Simulation summary

Cu2O(100) model of Cu native oxide with 5.6 bridging OH nm⁻² compared with amorphous SiO2 with 4.1 OH nm⁻², initial uptake of tetrakis(ethylmethylamido)hafnium with no inhibitor, 10 Pa precursor partial pressure; transition-state theory on HSE06-D3(BJ)//r2SCAN+rVV10 (no better than guessing on published processes) (remark: r2SCAN+rVV10 missed its lab check on sticking probabilities; first steps on ideal surfaces, not a film's selectivity; one patch of a glass that a learned potential made; the slab has a lower form; this approach missed its lab check on selectivity; uptake on SiO2 may be too high; uptake on oxidised Cu may be too high); log₁₀ of the uptake-rate ratio of oxidized Cu to SiO2 at 150 °C: 0.0; log₁₀ of the uptake-rate ratio of oxidized Cu to SiO2 at 250 °C: 0.0; log₁₀ of the uptake-rate ratio of oxidized Cu to SiO2 at 350 °C: 0.0